DFT results

DFT (r2SCAN) run on PdAu4Cu3Sn4 [C2/m] finished: formation energy per atom = -0.12 eV atom⁻¹